DFT results

Compound & Symmetry & Case & Functional & Net spin on all the Hf atoms [electrons] & Net spin on all the O atoms [electrons] \\
\hline
monoclinic hafnium oxide & P21/c & Vac_O defect, charge -1, spin 1/2, on the O site with 4 Hf at a mean 2.20 Å, about C1 symmetry & r2SCAN on HSE06 geometries & 0.70 & 0.30 \\